* Zr$_2$Rb$_3$P$_5$S$_{18}$ (No. 9): hybrid DFT (HSE06) calculated smallest direct gap 2.90 eV, calculated E$_g$ (with SOC) 2.90 eV
* Sn$_2$Au$_9$La$_3$ (No. 71): DFT (r2SCAN) V$_{zz}$(Sn) 11.3 ×10²¹ V/m², asymmetry parameter of the electric field gradient at Sn 0.33
* AgCoBaP (No. 129): DFT (r2SCAN) magnetic moment per atom 0.00 μB per atom
* HoCoB5O10 (P21/c): r²SCAN+U shifted to the HSE06 gap static refractive index n(0) 1.75, electronic contribution to the dielectric constant 3.06, optical constant n at 589 nm 1.76, long-wavelength birefringence 0.037, birefringence value (Δn) at λ = 589 nm 0.039, Abbe coefficient 72